{"formula": "missing O atom with 2 H atoms added, near the boundary of amorphous Al₂O₃ on amorphous In₃GaZn₂O₈", "case": "0.4 Å into the a-Al₂O₃ from interface 1", "xc": "r2SCAN meta-GGA", "remark": "one site in one model; a lower structure may be missing; the passivant doesn't stay bonded at the defect; not checked against measurements", "dissociation energy into 2 separate interstitial H atoms 5.8 Å into amorphous Al₂O₃ (positive if bound), Fermi level at the valence band maximum of amorphous In₃GaZn₂O₈ [eV]": -0.16, "dissociation energy into 2 separate interstitial H atoms 5.8 Å into amorphous Al₂O₃ (positive if bound), Fermi level at midgap in amorphous In₃GaZn₂O₈ [eV]": -0.16, "dissociation energy into 2 separate interstitial H atoms 5.8 Å into amorphous Al₂O₃ (positive if bound), Fermi level at the conduction band minimum of amorphous In₃GaZn₂O₈ [eV]": -0.16}